Simulation summary

C$_{10}$H$_{10}$Au$_{2}$Cl$_{2}$N$_{2}$O$_{2}$ (space group P-1) by rVV10 => formation energy -0.22 eV per atom
Ni$_{2}$Ru$_{2}$Ge$_{3}$Si (space group Pm) by PET-OMat-S (machine-learned potential) => formation energy -0.31 eV per atom